DFT-r2SCAN predicts that Ag7Zn3 (C2/m) has a mean interband ε2 from 800 to 2500 nm of 19.
DFT-r2SCAN gives Mn2FeB2 (Cmmm) a mean interband ε2 from 800 to 2500 nm of 43.
DFT-r2SCAN predicts that Ti4CuC2S (P-6m2) has a mean interband ε2 from 800 to 2500 nm of 36.
DFT-r2SCAN predicts that Ti2Mo4Si5 (Ibam) has a mean interband ε2 from 800 to 2500 nm of 38.
DFT-r2SCAN gives ordered MoAs1.5P0.5 (Cm) a mean interband ε2 from 800 to 2500 nm of 18.
r²SCAN+rVV10 gives Ba2BiSb2 (Immm) a mean interband ε2 from 800 to 2500 nm of 10.
DFT-r2SCAN gives Y3Pt2Sn3 (Cmcm) a mean interband ε2 from 800 to 2500 nm of 27.
DFT-r2SCAN gives BaMgZn2Ge2 (P-3m1) a mean interband ε2 from 800 to 2500 nm of 18.
r²SCAN+rVV10 gives KNiAs (C2/m) a mean interband ε2 from 800 to 2500 nm of 21.
DFT-r2SCAN gives SrGaAl3 (I4mm) a mean interband ε2 from 800 to 2500 nm of 22.
DFT-r2SCAN predicts that CrZn2Al (P4/mmm) has a mean interband ε2 from 800 to 2500 nm of 32.
DFT-r2SCAN predicts that TbIr4B4 (P4_2/n) has a mean interband ε2 from 800 to 2500 nm of 25.
DFT-r2SCAN gives W5RuIr4 (P4/mmm) a mean interband ε2 from 800 to 2500 nm of 26.
DFT-r2SCAN gives La3Ru2 (R-3c) a mean interband ε2 from 800 to 2500 nm of 30.
DFT-r2SCAN gives La3Ru2Pd2Ge4 (Immm) a mean interband ε2 from 800 to 2500 nm of 32.
r²SCAN+rVV10 predicts that MnCrS4 (C2/m) has a mean interband ε2 from 800 to 2500 nm of 14.
DFT-r2SCAN predicts that RhGaAl2 (Cmcm) has a mean interband ε2 from 800 to 2500 nm of 25.
DFT-r2SCAN predicts that Y3Ni2Si3 (Cmcm) has a mean interband ε2 from 800 to 2500 nm of 28.
DFT-r2SCAN gives YRhGa4Al (P4/mmm) a mean interband ε2 from 800 to 2500 nm of 29.
DFT-r2SCAN gives V3MoCr2 (P4/mmm) a mean interband ε2 from 800 to 2500 nm of 37.
DFT-r2SCAN predicts that Ca2Pd7ZnP3 (I-4m2) has a mean interband ε2 from 800 to 2500 nm of 39.
DFT-r2SCAN gives MgAu14Ga (P4/mmm) a mean interband ε2 from 800 to 2500 nm of 27.
DFT-r2SCAN gives Zr5Ru6Zn (Immm) a mean interband ε2 from 800 to 2500 nm of 26.
DFT-r2SCAN predicts that Sc4Pd2CuAu (R-3m) has a mean interband ε2 from 800 to 2500 nm of 13.
DFT-r2SCAN predicts that MoCr4Ir (F-43m) has a mean interband ε2 from 800 to 2500 nm of 71.
DFT-r2SCAN gives Pd4AuZn5 (P4/mmm) a mean interband ε2 from 800 to 2500 nm of 22.
DFT-r2SCAN predicts that TmZrSb (I4/mmm) has a mean interband ε2 from 800 to 2500 nm of 25.
DFT-r2SCAN gives Sr2Nb2O5N (P4/mmm) a mean interband ε2 from 800 to 2500 nm of 0.17.
DFT-r2SCAN predicts that CuGe2As3 (Imm2) has a mean interband ε2 from 800 to 2500 nm of 8.9.
r²SCAN+rVV10 gives BiSc4Te3 (I4/mmm) a mean interband ε2 from 800 to 2500 nm of 5.1.
DFT-r2SCAN predicts that Ca3Pd2Ge4 (C2/m) has a mean interband ε2 from 800 to 2500 nm of 30.
DFT-r2SCAN gives Y3SiSe2 (Immm) a mean interband ε2 from 800 to 2500 nm of 2.4.